{"formula": "triclinic TiNiBaO4", "sg": "No. 1", "xc": "r²SCAN+U", "ρ [g/cm3]": 6.04, "decomposition energy (negative if stable) [meV per atom]": 32}
{"formula": "monoclinic Ni2Ba3O5", "sg": "No. 5", "xc": "r²SCAN+U", "atomic volume [A^3/atom]": 16.7}
{"formula": "SnVF4", "sg": "P63/mmc", "xc": "r²SCAN+U+rVV10", "atomic volume [A^3/atom]": 13.3}
{"formula": "triclinic WTaNaN4", "sg": "No. 2", "xc": "r²SCAN+rVV10", "heat of formation [eV/atom]": -0.84}
{"formula": "orthorhombic GaZn2Sc", "sg": "No. 36", "case": "no spin", "xc": "DFT (r2SCAN)", "heat of formation [eV/atom]": -0.43}
{"formula": "tetragonal Ni8Co8Li13H15", "sg": "No. 139", "xc": "DFT (r2SCAN)", "heat of formation [eV/atom]": -0.25}
{"formula": "trigonal AlZnAu4Sc2(10-12) surface", "sg": "No. 164", "xc": "DFT (r2SCAN)", "γ_surf [J/m2]": 1.38}
{"formula": "tetragonal Mn2CaGe2H", "sg": "No. 123", "xc": "DFT (r2SCAN)", "atomic volume [A^3/atom]": 15.7}
{"formula": "tetragonal AlAg5S4", "sg": "No. 82", "xc": "r²SCAN+rVV10", "net spin moment [Bohr magnetons per atom]": 0.00}
{"formula": "D8m pentavanadium trisilicide(112) surface", "xc": "DFT (r2SCAN)", "γ_surf [J/m2]": 2.59}
{"formula": "trigonal Cr3CoTe6", "sg": "No. 163", "xc": "DFT (r2SCAN)", "net spin moment [Bohr magnetons per atom]": 0.92}
{"formula": "rhombohedral Mn3TeO6 (manganese orthotellurate)", "sg": "No. 146", "xc": "r²SCAN+U", "B_0 [GPa]": 147}
{"formula": "rhombohedral Zr2MgCaN4", "sg": "No. 166", "xc": "DFT (r2SCAN)", "atomic volume [A^3/atom]": 12.4}
{"formula": "tetragonal Ti2CrO6", "sg": "No. 109", "xc": "r²SCAN+U", "remark": "not an altermagnet", "current spin polarization along the optimal direction [%]": 0.00, "maximal altermagnetic spin-splitting energy [eV]": 0.00, "average AM spin splitting [eV]": 0.000}
{"formula": "hexagonal Cr2VP3(11-22) surface", "sg": "No. 193", "xc": "DFT (r2SCAN)", "γ_surf [J/m2]": 1.51}
{"formula": "tetragonal AlPO4 (aluminum phosphate)", "sg": "No. 82", "experimental value": "AlPO4 (phase not stated): density 2.59 g/cm³ (288 to 298 K)", "xc": "DFT (r2SCAN)", "ρ [g/cm3]": 2.54, "decomposition energy (negative if stable) [meV per atom]": 311, "E_coh per atom [eV/atom]": 5.61}
{"formula": "tetragonal SnGaZnSb3", "sg": "No. 107", "xc": "r²SCAN+rVV10", "heat of formation [eV/atom]": 0.10}
{"formula": "monoclinic Ta2S5", "sg": "No. 11", "xc": "r²SCAN+rVV10", "ρ [g/cm3]": 6.40, "decomposition energy (negative if stable) [meV per atom]": 32, "E_coh per atom [eV/atom]": 5.62, "N(E_F) [per eV per atom]": 0.20}
{"formula": "triclinic Al8Fe4La", "sg": "No. 1", "xc": "DFT (r2SCAN)", "net spin moment [Bohr magnetons per atom]": 0.64}
{"formula": "cubic Ga3V4Nb", "sg": "No. 229", "xc": "DFT (r2SCAN)", "max. atomic moment [μB]": 1.99, "saturation magnetization [T]": 0.00, "absolute spin polarisation at the Fermi level [%]": 0.00, "energy of the lowest non-ferromagnetic order relative to the ferromagnetic state [meV per magnetic atom]": -199}
{"formula": "FeCo5In2N2", "sg": "I4/mmm", "xc": "DFT (r2SCAN)", "atomic volume [A^3/atom]": 11.3}
{"formula": "tetragonal AlInMgO4", "sg": "No. 91", "xc": "DFT (r2SCAN)", "atomic volume [A^3/atom]": 10.8}
{"formula": "monoclinic SnPdGe", "sg": "No. 11", "xc": "DFT (r2SCAN)", "net spin moment [Bohr magnetons per atom]": 0.00}
{"formula": "monoclinic GaInNi2O5", "sg": "No. 12", "xc": "r²SCAN+U", "heat of formation [eV/atom]": -1.66}